Simulation summary

Within DFT-r2SCAN, an O atom (bonded to 1 In, 1 Ga and 2 Zn; 3.36 Å from the defect) at interstitial H (charge +1; as a hydroxyl; nearest metals Ga at 2.3 Å, Ga at 2.3 Å, Zn at 2.4 Å, Zn at 2.5 Å and In at 2.6 Å) in amorphous In-Ga-Zn-O (In:Ga:Zn = 2:2:1) (remark: not checked against measurements; a learned potential made the glass; includes a lasting rearrangement of the glass; without the cell's charged background, about 0.2 eV higher per unit of positive charge; with the core hole its sign may differ) is found to have a ΔE_B(O 1s, initial state) with respect to the pristine-film O average of -0.09 eV and an initial-state oxygen 1s core-electron binding energy minus that of the same atom without the defect of -0.12 eV.

Within DFT-r2SCAN, an In atom (bonded to 5 O; to 6 O without the defect; 2.41 Å from the defect) at an O vacancy (charge 0; the missing O was bonded to 1 In and 2 Ga; nearest metals Ga at 1.5 Å, Ga at 1.7 Å, In at 2.4 Å, In at 3.2 Å and Ga at 3.6 Å) in amorphous InGaZnO4 (cooled at 3 K/ps) (remark: not checked against measurements; a learned potential made the glass; with the core hole its sign may differ) is found to have a ΔE_B(In 1s, initial state) with respect to the pristine-film In average of 0.04 eV and an initial-state indium 1s core-electron binding energy minus that of the same atom without the defect of 0.39 eV.